First-principles data

* gas-phase dissociation Hf(OMe)3(SMe) → Hf(OMe)3 + SMe: B2GP-PLYP-D3(BJ)//ωB97X-D3(BJ) (remark: not checked against measurements) bond cleavage energy at 0 K 3.93 eV
* reaction C2HF3(g) → C2F3(g) + H(g), parent molecule: trifluoroethylene: CCSD(T)//ωB97X-D3(BJ) (remark: not checked against measurements) bond cleavage energy at 0 K 5.03 eV